Calculated properties

The reaction H2Se(g) → SeH* + H* (dissociative adsorption) at the two atoms of one dimer (bare Ge and bare Ge) on clean Ge(001)-2×1 (2.56 nm² cell) was studied in r2SCAN+rVV10 (remark: this method missed its lab check on barriers), where its activation energy from the adsorbed state equals 0.19 eV, its relative energy of the transition state (zero = separated reactants) equals -0.68 eV and its ΔE‡_rev equals 1.27 eV.
Within ωB97M-V//r2SCAN+rVV10, the ligand transfer F* + B(CH3)3 → CH3* + BF(CH3)2, which hands CH3 to a top Al atom (originally bonded to 2 O and 2 F) on am-Al₂O₃ with 7.2 F per nm² of surface (1.11 nm² cell) (remark: r2SCAN+rVV10 missed its lab check on barriers; one patch of a glass that a learned potential made; the surface is metastable, as it has a lower form) is found to have an activation energy from the adsorbed state of 0.68 eV, an apparent activation barrier relative to the separated reactants of 0.18 eV and a reverse activation barrier relative to the adsorbed products of 0.21 eV.
The ligand transfer F* + SiCl3(CH3) → Cl* + SiFCl2(CH3), which hands Cl to the added Zr atom (originally bonded to 6 F) on β-ZrF4(100) with one added ZrF4 unit (1.54 nm² cell) was studied in r2SCAN+rVV10 (remark: this method missed its lab check on barriers), where its activation energy from the adsorbed state equals 0.61 eV, its apparent activation barrier relative to the separated reactants equals 0.06 eV, its reverse activation barrier relative to the adsorbed products equals 0.88 eV and its E_a,overall (largest rise from any state to a later one, incl. desorption) equals 0.76 eV.
Within r2SCAN+rVV10, the etch step (*N)2SiF2 + CHF3(g) → (*N)SiF3 + *N(CHF2) (CHF3 breaking the Si-N back bond; once the site has reacted with 1 HF; the site also has a dative bond to *NH2) on (0001) surface of β-Si₃N₄ terminated by F (6.0 nm⁻²) and NH (6.0 nm⁻²) (1.50 nm² cell) (remark: this method missed its lab check on barriers) is found to have an activation energy from the adsorbed state of 2.65 eV, a transition state energy E_TS referenced to the free reactants of 2.33 eV, a backward activation energy E_a,b of 2.18 eV and a ΔE‡_overall (maximum of E_j − E_i with state j after state i) of 2.65 eV.
The etch step (*Ge)(*Si)GeCl2 → the surface without it + GeCl2(g) (GeCl2 leaving; once the site has reacted with 1 HCl) on Si0.5Ge0.5(100)-(2×1), with one Cl on each dimer atom (at the Ge that starts bonded to Cl at 2.17, Cl at 2.18, Si at 2.41 and Ge at 2.45 Å, whose 2.41 Å bond breaks, whose 2.45 Å bond breaks, 1.22 nm² cell) was studied in HSE06-D3(BJ)//r2SCAN+rVV10 (remark: r2SCAN+rVV10 missed its lab check on barriers; includes the strain of a crowded layer; one random arrangement of the alloy), where its reaction barrier height equals 1.65 eV, its reverse barrier from an intermediate equals 0.97 eV and its effective activation energy E_a,eff (largest rise from any state to any subsequent state, desorption included) equals 2.21 eV.
The etch step (*Si)3SiBr + MeOH(g) → (*Si)3Si(OCH3) + HBr(g) (MeOH replacing Br) on Si(111) with a single bromine atom chemisorbed on each first-layer silicon atom (1.15 nm² cell) was studied in HSE06-D3(BJ)//r2SCAN+rVV10 with a CCSD(T) cluster correction (remark: r2SCAN+rVV10 missed its lab check on barriers), where its activation energy from the adsorbed state equals 2.61 eV, its transition state energy E_TS referenced to the free reactants equals 2.39 eV, its E_a,rev (from adsorbed products) equals 2.48 eV and its effective activation energy E_a,eff (largest rise from any state to any subsequent state, desorption included) equals 2.61 eV.
The reaction Sb(CH3)3(g) → Sb(CH3)2* + CH3* (dissociative adsorption; Sb(CH3)2 goes to the P atom and CH3 to the Ga atom) at the two atoms of one dimer (bare Ga and bare P) on clean GaP(001)-(2×4) mixed-dimer reconstruction (2.36 nm² cell) was studied in RPBE//r2SCAN+rVV10 (remark: r2SCAN+rVV10 missed its lab check on barriers), where its activation energy from the adsorbed state equals 1.88 eV, its transition state energy E_TS referenced to the non-interacting reactants equals 1.49 eV and its barrier ΔE‡ to the back reaction equals 1.80 eV.
The reaction AsH2C(CH3)3(g) → AsHC(CH3)3* + H* (dissociative adsorption) at two atoms of one trimer (bare As and bare As) on (2×2) reconstruction of clean InAs(111)B (1.92 nm² cell) was studied in HSE06-D3(BJ)//r2SCAN+rVV10 (remark: r2SCAN+rVV10 missed its lab check on barriers), where its activation energy from the adsorbed state equals 1.99 eV, its relative energy of the transition state (zero = separated reactants) equals 1.32 eV, its ΔE‡_rev equals 1.97 eV and its overall barrier height, largest energy difference between any state and a later, higher one equals 1.99 eV.
Within rev-vdW-DF2//r2SCAN+rVV10, the etch step (*O)3Si(OCH3) + HF(g) + NH3(g) → (*O)2SiF(OCH3) + *OH + NH3(g) (HF breaking the Si-O back bond, with NH3 as the proton's relay) on α-cristobalite SiO₂(101) with 4.9 OCH₃ per nm² (1.63 nm² cell) (remark: r2SCAN+rVV10 missed its lab check on barriers) is found to have an activation energy from the adsorbed state of 1.00 eV, a transition state energy E_TS referenced to the free reactants of -0.07 eV and a reverse barrier from an intermediate of 0.13 eV.
Within r2SCAN on r2SCAN+rVV10 geometries, the reaction Sr-O + NH3 → Sr-NH2 + H-O of one molecule with one Sr-O bond in SrTiO₃ (amorphous) (at one 2.41 Å bond picked for a low transition state, with the attacked Sr bonded to 7 O, and the leaving O to 2 Ti and 1 Sr at angles of 106° and 159° to the bond) (remark: barely checked against measurements; a learned potential made the glass; other bonds change too; probably about 0.2 eV too low, to judge by coupled cluster on molecules; the search is unsure in glasses with a metal; includes the molecule's move from another atom, where it may react more easily; the attacked bond doesn't fully break) is found to have an energy barrier relative to the most stable pre-reaction complex at the bond of 0.76 eV.
Within r2SCAN on r2SCAN+rVV10 geometries, the reaction Ge-Ge + HCl → Ge-Cl + H-Ge of one molecule with one Ge-Ge bond in GeSe (amorphous) (at the bond with the lowest transition state found) (remark: barely checked against measurements; a learned potential made the glass; probably about 0.2 eV too low, to judge by coupled cluster on molecules; the molecule may have easier ways to react; the attacked bond doesn't fully break) is found to have an energy barrier relative to the most stable pre-reaction complex at the bond of 0.67 eV.
Within ωB97M-V//r2SCAN+rVV10, the etch step (*Br)(*SbH)GaBr2 → the surface without it + GaBr3(g) (GaBr3 leaving; once the site has reacted with 3 HBr) on (110)-oriented GaSb with a clean surface (1.58 nm² cell) (remark: not checked against measurements; no saddle was found) is found to have a barrier height of 1.50 eV.